{"formula": "Mg4YPt2", "sg": "P42/mnm", "case": "neutral Mg_{Y}, pure-element reservoirs, 28-atom supercell", "xc": "mBEEF", "remark": "doubtful: it includes the strain energy of another functional's geometry", "defect formation enthalpy ΔH_f [eV]": 1.47}